Computed values

When La2Ni3Si2(001) surface (No. 12) (17.8 Å film) is calculated with HSE12, the density of states within about 0.2 eV of the Fermi energy is 0.460 states/eV per atom.
We ran PBEsol on Co3Pd(100) surface (No. 139) (3.6 Å film) and found that its density of states within about 0.2 eV of the Fermi energy is 1.219 states/eV per atom, its degree of spin polarisation around EF is -71.90 % and its maximum local spin moment is 1.950 μ_B.
When the (110) surface of LaScAgGa (F-43m) (10.1 Å film) is calculated with PBEsol, the density of states within about 0.2 eV of the Fermi energy is 1.025 states/eV per atom.
When a (001) film of PtPd8Sn2 (about 12 Å thick (on the ordered crystal's own axes), with Cu for the outermost Pd) is calculated with AM05 (remark: doubtful), the density of states within about 0.2 eV of the Fermi energy is 0.597 states/eV per atom.
We ran optB88-vdW on NbPd2(110) surface (No. 139) (7.1 Å film) and found that its density of states within about 0.2 eV of the Fermi energy is 0.820 states/eV per atom.
When Pd4CuSn (No. 12) is calculated with AM05, the density of states within about 0.2 eV of the Fermi energy is 0.417 states/eV per atom.
We ran PBEsol on Sc4Zr5 (No. 139) and found that its density of states within about 0.2 eV of the Fermi energy is 1.332 states/eV per atom, its polycrystalline shear modulus in the Voigt-Reuss-Hill approximation is 34.45 GPa, its VRH-averaged elastic modulus E is 89.65 GPa, its elastic modulus C11 is 133.0 GPa, its elastic modulus C12 is 32.52 GPa and its elastic modulus C13 is 60.47 GPa.
When a two-dimensional structure of nickel(II) telluride (No. 160) (3 layers) is calculated with LDA, the density of states within about 0.2 eV of the Fermi energy is 0.747 states/eV per atom.
We ran HSE06 on RuNi4Al5(100) surface (No. 12) (17.8 Å film) and found that its density of states within about 0.2 eV of the Fermi energy is 0.278 states/eV per atom.
When a (110)-oriented film of ScAuAg (about 7 Å thick, with Cu for the outermost Ag) is calculated with optB88-vdW, the density of states within about 0.2 eV of the Fermi energy is 0.683 states/eV per atom.
When LaAg2Al2(100) surface (No. 139) (4.5 Å film) is calculated with HSE12s, the density of states within about 0.2 eV of the Fermi energy is 0.724 states/eV per atom.
When Ag3Zn3In(0001) surface (No. 176) (9.3 Å film) is calculated with PBEsol (remark: doubtful), the density of states within about 0.2 eV of the Fermi energy is 0.387 states/eV per atom.
We ran PBEsol on Ba4MgIn(110) surface (No. 123) (12.0 Å film) (remark: doubtful) and found that its density of states within about 0.2 eV of the Fermi energy is 1.167 states/eV per atom.
When MgY2Sc(110) surface (No. 123) (7.4 Å film) is calculated with PBEsol, the density of states within about 0.2 eV of the Fermi energy is 1.960 states/eV per atom.
When the (001) surface of CaGaAl2 (Pnma) (16.9 Å film) is calculated with HSE06 (remark: doubtful), the density of states within about 0.2 eV of the Fermi energy is 0.239 states/eV per atom.
When Pt3Si (C2/m) is calculated with HSE06, the density of states within about 0.2 eV of the Fermi energy is 0.132 states/eV per atom.